DFT results

We ran the study of a defect (r2SCAN+rVV10, against HSE06's band edges) on Zr on Nb's site in NbS2Br2 (C2/m) and found that its E_f(defect) at EF = (EV + EC)/2 for the most favorable chemical potentials is 0.28 eV.
When interstitial Fe in B4C (Cm) is calculated with the study of a defect (r2SCAN, against HSE06's band edges), the E_f(defect) at EF = (EV + EC)/2 for the most favorable chemical potentials is 4.26 eV and the formation energy of the interstitial with the Fermi level at midgap, referenced to the pure element is 3.89 eV.
When Fe on Ti's site in La2Ti2O7 (P21) is calculated with the study of a defect (r2SCAN, against HSE06's band edges), the E_f(defect) at EF = (EV + EC)/2 for the most favorable chemical potentials is 0.39 eV.
When a N interstitial defect (N_i) in tetragonal Mg2SSe (#115) is calculated with the study of a defect (r2SCAN, against HSE06's band edges), the E_f(defect) at EF = (EV + EC)/2 for the most favorable chemical potentials is 4.16 eV and the formation energy of the interstitial with the Fermi level at midgap, referenced to the pure element is 3.13 eV.
When N-site C (C_N) in triclinic antimony(III) azide (#2) is calculated with the study of a defect (r2SCAN+rVV10, against HSE06's band edges, with one trapped carrier's self-interaction removed), the E_f(defect) at EF = (EV + EC)/2 for the most favorable chemical potentials is -0.53 eV.
We ran the study of a defect (r2SCAN, against HSE06's band edges) on a Cl interstitial defect (Cl_i) in triclinic In4O12Sn3 (#2) and found that its E_f(defect) at EF = (EV + EC)/2 for the most favorable chemical potentials is 4.66 eV and its formation energy of the interstitial with the Fermi level at midgap, referenced to the pure element is 3.46 eV.
When a Sb interstitial defect (Sb_i) in zincblende cadmium(II) selenide (#216) is calculated with the study of a defect (r2SCAN, against HSE06's band edges), the E_f(defect) at EF = (EV + EC)/2 for the most favorable chemical potentials is 2.74 eV and the formation energy of the interstitial with the Fermi level at midgap, referenced to the pure element is 2.74 eV.
When interstitial Ni in β-Ga2O3 (C2/m) is calculated with the study of a defect (r2SCAN, against HSE06's band edges), the E_f(defect) at EF = (EV + EC)/2 for the most favorable chemical potentials is 2.16 eV and the formation energy of the interstitial with the Fermi level at midgap, referenced to the pure element is 2.16 eV.
When Al-site Ni (Ni_Al) in rhombohedral AlAsSeZn (#160) is calculated with the study of a defect (r2SCAN, against HSE06's band edges), the E_f(defect) at EF = (EV + EC)/2 for the most favorable chemical potentials is 1.61 eV.
We ran the study of a defect (r2SCAN, against HSE06's band edges) on a Cu interstitial defect (Cu_i) in hexagonal InO19Ta7 (#188) and found that its E_f(defect) at EF = (EV + EC)/2 for the most favorable chemical potentials is -0.53 eV and its formation energy of interstitial Cu at mid-gap, referenced to elemental Cu is -0.53 eV.
When Ti-site Al (Al_Ti) in monoclinic O8Sr2Ti3 (#12) is calculated with the study of a defect (r2SCAN, against HSE06's band edges), the E_f(defect) at EF = (EV + EC)/2 for the most favorable chemical potentials is 0.66 eV.
When Te-site As (As_Te) in monoclinic GeSnTe2 (#6) is calculated with the study of a defect (r2SCAN+rVV10, against HSE06's band edges), the E_f(defect) at EF = (EV + EC)/2 for the most favorable chemical potentials is 0.10 eV and the E_form (lowest-energy defect site, midgap EF, growth conditions favouring the defect) is 0.10 eV.